We ran r2SCAN on the (100) surface of MgY2Cu2 (P4/mbm) (7.6 Å film) and found that its surface energy is 1.3 J/m2.
We ran PET-OMAD-S (machine-learned potential) on the (11-20) surface of ZrPdAg (P63/mmc) (7.1 Å film) and found that its surface energy is 1.4 J/m2.
We ran SevenNet-l3i5 (machine-learned potential) on the CeCuOTe (100) surface (P4/nmm) (6.0 Å slab) and found that its surface energy is 0.5 J/m2.
When the (110) surface of Ti2WCu (P4/mmm) (8.9 Å film) is calculated with HSE06 (remark: doubtful: it includes the strain energy of another functional's geometry), the surface energy is 2.3 J/m2.